Calculated properties

We ran HISS on an interstitial O atom close to the interface of a-Al2O3 with bixbyite-type In2O3(001) (0.0 Å into the amorphous Al2O3 from interface 2, bonded to 2 Al + 1 O at charge +2, bonded to 4 In at charge -2) (remark: one site in one model; the defect moves or rebonds away from this site; the same calculation in HSE06 missed its lab check) and found that its transition level above valence band of bixbyite In2O3 (0/-2) is 3.19 eV.
When an O atom (bonded to 1 In, 1 Ga and 1 Zn at 1.83 to 2.11 Å) in amorphous InGaZnO_x (In/Ga/Zn molar ratio 1/1/2) (undefected host, quenched structure no. 8) is calculated with r²SCAN (remark: such values missed their lab check; a learned potential made the glass), the quadrupole coupling C_Q of ¹⁷O is -4.68 MHz and the field-gradient asymmetry η is 0.85.
When interstitial H in the Al2O3/Si(001) interface region (0.2 Å into the amorphous Al2O3 from interface 1, the upper (001) face of Si against Al2O3, bonded to 1 O at charge +1, bonded to 1 Si at charge -1) is calculated with r²SCAN (remark: one site in one model; shallow levels aren't counted; includes a wider rearrangement of the stack; its depth differs with its charge), the stable charge with the Fermi level at the VBM of Si is 1 e and the stable charge with the Fermi level at the CBM of Si is -1 e.
We ran r²SCAN on Si_La–Al_La in A-lanthana (charge -1, C1 symmetry, atom: the defect's Si, with 3 O as neighbours) (remark: the structure may be metastable in r2SCAN) and found that its on-site force constant (stiffest axis, with all other atoms held) is 26.4 eV/Å², its on-site force constant (middle axis, with all other atoms held) is 23.1 eV/Å² and its on-site force constant (softest axis, with all other atoms held) is 15.4 eV/Å².
We ran DLPNO-CCSD(T)/CBS//B3LYP-D4 plus ωB97M-V/SMD solvation on the Si–H oxidation reaction of SiH2(OH)-H with the HO2⁻ ion in aqueous solution (1 M etchant, +3 explicit H2O, multi-step oxidation) (remark: this method missed its lab check) and found that its Gibbs energy barrier at 25 °C (largest rise from the reactants or any minimum reached first) is 51.3 kJ/mol and its log10 of the Eyring rate per bond in s⁻¹ (25 °C, 1 mol/L of etchant) is 3.8.
When a C atom (bonded to 3 H and N; one of 3 alike) of intact adsorbed AlH3(NMe3) on bare Mo(110) (coverage 0.89 per nm²) is calculated with RPBE ΔSCF on r²SCAN+rVV10 geometries (remark: its lab check passed, but had no case like this; at best metastable, as a reacted form is lower; the hole is probably overscreened in this small cell; a charge-transfer final state, so the main line may lie higher), the core-level C 1s binding energy (from the Fermi level, calibrated to one measured line) is 287.45 eV.
When the Ru_i defect in α-aluminum oxide (charge +1, spin 1/2, about Ci symmetry, nucleus: Al with 6 O at 1.84 to 1.97 Å, 3.67 Å from the atom with the most spin, mean of 2 alike) is calculated with r²SCAN on HSE06 geometries (remark: the sign means little, as η is near 1), the quadrupole coupling eQVzz/h of ²⁷Al is -2.32 MHz.
When AlH3(N(CH3)3) adsorbed on Ru(0001) precovered with 2.5 acac per nm² (1.59 nm² cell, acac: acetylacetonate) is calculated with r²SCAN+rVV10//rev-vdW-DF2 (remark: the same calculation in rev-vdW-DF2 missed its lab check on clean surfaces; it may split as it lands; the clean surface's cell may differ in width), the change in adsorption energy from the clean surface (positive if weaker) is 1.08 eV.
We ran HSE on interstitial C in 3R-MoS2 in R3m (with the pure elements as reservoirs) (remark: a lower state may be missing; not checked against measurements) and found that its most stable charge with Fermi level in mid gap is -1 e, its formation energy with Fermi level at valence band top (charge -1) is 4.66 eV and its formation energy with Fermi level at valence band top (charge -2) is 5.68 eV.
We ran detailed balance with unit sticking on rev-vdW-DF2 on EtCpH/Rh(100) (EtCpH: 1-ethylcyclopentadiene) (remark: this method missed its lab check on binding energies) and found that its log10 of the desorption rate constant in s⁻¹ (200 °C) is -9.9, its log10 of the desorption rate constant in s⁻¹ (300 °C) is -4.9 and its log10 of the desorption rate constant in s⁻¹ (400 °C) is -1.4.
We ran ωB97M-V//r²SCAN+rVV10 on the etch reaction SrF2(s) + PEt3(g) → SrF2(PEt3)(g) of crystalline SrF2 in Fm-3m (remark: only r2SCAN+rVV10 has a lab check's verdict) and found that its overall reaction energy per atom removed is 3.82 eV.
We ran r²SCAN+rVV10//rev-vdW-DF2 on adsorbed SiH3CH3 on the Ni/Si-terminated (111) surface of NiSi at a cyclopentadienyl precoverage of 1.9 nm⁻² (lateral cell area: 1.54 nm²) (remark: the same calculation in rev-vdW-DF2 missed its lab check on clean surfaces; an adsorbed state may be short-lived) and found that its adsorption energy (negative if bound) is -0.34 eV.
We ran rev-vdW-DF2//r²SCAN+rVV10 on the etch step (*Si)3CF + F(g) → (*Si)2CF2 + *Si• (F• breaking the C-Si back bond, from the C side) on 4H-SiC(000-1) slab whose top C atoms each carry one F (A = 0.98 nm² per surface cell) (remark: not checked against measurements; a ligand bridges two atoms, which the equation doesn't show; on the hexagonally stacked one of this polytype's two terraces) and found that its reaction energy (from the separated reactants to the product) is -0.49 eV.
When an O vacancy with 2 N in place of 2 O beside it near the interface of monoclinic HfO2(001) on amorphous SiO2 (interface 1, 0.2 Å deep in the monoclinic HfO2) is calculated with HSE (remark: one site in one model; involves a charge at which two N have bonded as N2 or its anion; the defect moves or rebonds away from this site; includes a wider rearrangement of the stack; its depth differs with its charge; this method missed its lab check), the transition level above valence band of monoclinic HfO2 (+6/+2) is 2.37 eV.
We ran r²SCAN+rVV10 on a substrate-free Hf0.5Zr0.5O2 film 8 cation layers thick, cut parallel to the (011) plane of the non-polar Pbcn crystal (hkl relative to a 4.9 Å × 5.7 Å × 5.2 Å cell, alternating Hf and Zr cation planes, each surface covered with 3 H2O per 38 Å² cell) (remark: not checked against measurements) and found that its energy relative to the bulk monoclinic (P21/c) phase and free H2O at 0 K is 95.2 meV per cation and its energy of the crystal that it was cut from relative to the bulk monoclinic (P21/c) phase is 131.9 meV per cation.
We ran r²SCAN+rVV10 on the reaction O-H* + O-B(OEt)2* → (O)2B(OEt)* + EtOH (later ligand exchange; following O-H* + B(OEt)3 → O-B(OEt)2* + EtOH; the grafted B is bonded to one O of the surface) on amorphous SiO2 with 4.1 OH per nm² (1.45 nm² cell) (remark: one patch of a glass that a learned potential made; charges from the smooth valence density) and found that its Bader charge of the reacting B atom at the transition state is 2.41 e.